Computed values

[PBE+D3(BJ)] NbW3Se8 (Pmm2), neutral selenium vacancy (site 1 of 4), 24-atom cell: N(E) within ~0.4 eV of E_F = 0.311 states/eV per atom
[LAK] Ti2NbCN2 (P3m1), neutral titanium vacancy (next to 6 N), 24-atom cell: N(E) within ~0.4 eV of E_F = 0.323 states/eV per atom
[PBE] A15 Mo3Ga (Pm-3n), neutral molybdenum vacancy, 32-atom cell: N(E) within ~0.4 eV of E_F = 0.595 states/eV per atom
[r2SCAN] Mn2AlB2 MAB phase, molybdenum atom occupying a manganese lattice site, 25% Mo: N(E) within ~0.4 eV of E_F = 0.524 states/eV per atom, degree of spin polarisation around E_F = -33.15 %, net spin magnetization integrated over the cell = 6.518 μB, largest on-site spin moment = 2.504 μB